{"compound": "SrAu4", "space_group": "C2/m", "method": "r2SCAN meta-GGA", "hyperbolic window width [eV]": 0.00, "average imaginary part of the interband relative permittivity (800–2500 nm)": 23}